DFT results

Task: estimate the SevenNet-0 (machine-learned potential) result for rhombohedral Cs2 K2 Sb2 Zn1 (space group R-3m, No. 166).
Answer: ΔH<sub>f</sub> -0.4 eV per atom

Task: estimate the PBEsol result for Mg3CdZn2S6 (space group Cm).
Answer: lattice parameter along the a axis 6.827 Å, b lattice parameter 3.946 Å, c-axis lattice parameter 19.52 Å, calculated density 3.233 g/cm3, average nearest-neighbour interatomic distance 2.387 Å and mean nearest-neighbour (NN) distance of sulfur for a coordination number of 4 2.419 Å

Task: estimate the HSE06 result for a La<sub>Zr</sub> center in trigonal Mo2 S8 W1 Zr1 (space group P3m1, No. 156) (substitution level 1/4) (remark: doubtful: it includes the strain energy of another functional's geometry).
Answer: ΔE<sub>sub</sub> 2.5 eV

Task: estimate the HSE06 result for a Sb<sub>Sn</sub> center in rhombohedral Ge1 Mo3 Nb3 Sn1 (space group R3, No. 146) (substitution level 1/4).
Answer: ΔE<sub>sub</sub> -0.3 eV

Task: estimate the HSE06 result for the (11-20) surface of SrBiO3 (space group R-3) (9.1 Å film).
Answer: theoretical smallest direct gap 2.311 eV

Q: What does HSE06 give for a (100) film of YbRu2Si2 (about 8 Å thick)?
A: The theoretical band gap E<sub>g</sub> is 0.0 eV.

Task: estimate the r²SCAN+D4 result for a neutral F vacancy (site 1 of 3) in MgB2F8 (space group C2/m) (33-atom cell).
Answer: theoretical widest band gap in the vicinity of the Fermi level 4.482 eV and theoretical HOMO-LUMO gap 2.826 eV

Task: estimate the HSE06+D3 result for a free-standing 2D crystal of rhombohedral Bi2 S1 Se2 (space group R3m, No. 160) (1-layer-thick film).
Answer: theoretical band gap E<sub>g</sub> 1.6 eV

Task: estimate the HISS result for the monoclinic Fe1 P4 Ru1 (110) surface (space group P2/m, No. 10) (9.7-Å-thick slab).
Answer: electron affinity 4.9 eV

Task: estimate the rev-vdW-DF2 result for the tetragonal B4 Ir4 La1 (001) surface (space group P4<sub>2</sub>/n, No. 86) (4.0-Å-thick slab) (remark: doubtful: it includes the strain energy of another functional's geometry).
Answer: surface formation energy 2.2 J/m2

Q: What does PBEsol give for LaMo2Si2C (space group P4/mmm)?
A: The ΔH<sub>f</sub> is -0.5 eV per atom.

Q: What does r2SCAN give for RhPt (space group P4/nmm)?
A: The ΔH<sub>f</sub> is 0.0 eV per atom.

Q: What does PET-OMAD-S (machine-learned potential) give for the orthorhombic Bi2 Ga1 In8 (010) surface (space group Immm, No. 71) (8.0-Å-thick slab)?
A: The surface formation energy is 0.4 J/m2.

Task: estimate the r²SCAN+rVV10 result for the (001) surface of PtNi2 (space group Cmcm) (9.2 Å film) (remark: doubtful: it includes the strain energy of another functional's geometry).
Answer: surface formation energy 2.7 J/m2

Task: estimate the HSE06 result for the tetragonal Cr2 La3 N6 (101) surface (space group I4/mmm, No. 139) (7.5-Å-thick slab) (remark: doubtful: it includes the strain energy of another functional's geometry).
Answer: surface formation energy 0.8 J/m2

Task: estimate the HSE06 result for S substituting for Cl in TmBi2O4Cl (space group P4/mmm) (1 in 4).
Answer: total magnetization of the cell 8.997 Bohr magnetons and maximum site-projected spin moment 2.102 Bohr magnetons

Q: What does r2SCAN give for Br substituting for Te (site 2 of 2) in Pt3Se4Te2 (space group R3) (1 in 8) (remark: doubtful: it includes the strain energy of another functional's geometry)?
A: The ΔE<sub>sub</sub> is 0.6 eV.

Task: estimate the PBEsol result for a neutral Rh vacancy (next to 3 Sn and 6 U) in URhSn (space group P-62m) (27-atom cell, from the pure elements).
Answer: energy of formation 2.3 eV

Q: What does HSE06 give for the orthorhombic Cd2 Hg1 S3 (100) surface (space group Cmc2<sub>1</sub>, No. 36) (6.2-Å-thick slab)?
A: The average nearest-neighbour interatomic distance is 2.491 Å, the slab thickness d between the centres of the outermost atoms is 4.459 Å and the minimum distance between any two atoms is 2.466 Å.

Task: estimate the r2SCAN result for a vanadium-for-Zr substitution in orthorhombic Pd1 Si1 Zr1 (space group Pnma, No. 62) (substitution level 1/8).
Answer: ΔE<sub>sub</sub> 1.8 eV

Q: What does HISS give for the orthorhombic Gd2 Te3 (100) surface (space group Pnma, No. 62) (17.9-Å-thick slab)?
A: The maximum site-projected spin moment is 7.082 Bohr magnetons.

Task: estimate the PBEsol result for tetragonal Ag1 Hf3 Mn2 (space group P4/mmm, No. 123).
Answer: mean density of states in a window of roughly ±0.4 eV centred on E<sub>F</sub> 0.864 states/eV per atom

Task: estimate the r²SCAN+rVV10 result for the orthorhombic Fe1 O3 Sr2 (010) surface (space group Immm, No. 71) (7.6-Å-thick slab).
Answer: magnetic moment per atom 0.7 μ_B/atom

Task: estimate the PBEsol result for K2NaFeF6 (space group Fm-3m).
Answer: maximum site-projected spin moment 4.125 Bohr magnetons

Q: What does PBEsol give for the tetragonal Mg2 Rh1 Zr1 (110) surface (space group P4mm, No. 99) (4.6-Å-thick slab)?
A: The surface formation energy is 1.2 J/m2.

Task: estimate the PBEsol result for a Nb<sub>Ti</sub>[0] center in rhombohedral Al1 Nb2 Ru4 Ti1 (space group R-3m, No. 166) (32-atom host supercell).
Answer: mean density of states in a window of roughly ±0.4 eV centred on E<sub>F</sub> 0.643 states/eV per atom

Q: What does PET-MAD-S 1.6 (machine-learned potential) give for a Pb<sub>In</sub> center in hexagonal Al2 C1 In1 (space group P6<sub>3</sub>/mmc, No. 194) (substitution level 1/8)?
A: The ΔE<sub>sub</sub> is 0.5 eV.

Task: estimate the LDA result for orthorhombic Cu1 Ge2 Ni3 Si2 Sr4 (space group Fmm2, No. 42).
Answer: mean density of states in a window of roughly ±0.4 eV centred on E<sub>F</sub> 0.652 states/eV per atom

Q: What does HSE06 give for the tetragonal Mo3 W2 (110) surface (space group I4/mmm, No. 139) (8.9-Å-thick slab)?
A: The E<sub>vac</sub> − E<sub>F</sub> is 4.8 eV.

Task: estimate the r²SCAN+D3(BJ) result for cubic Be1 C2 Mg3 (space group Pn-3m, No. 224).
Answer: conduction-band effective mass 0.26 m_e

Task: estimate the HSE06 result for a V<sub>Pb</sub>[0] center in monoclinic Br4 Hg1 Pb2 (space group C2/m, No. 12) (35-atom simulation cell, with respect to the elemental phases) (remark: doubtful: it includes the strain energy of another functional's geometry).
Answer: energy of formation 1.5 eV

Task: estimate the MACE-MPA-0 (machine-learned potential) result for the (11-20) surface of Ni3AuSn6 (space group R-3m) (4.3 Å film).
Answer: surface formation energy 0.7 J/m2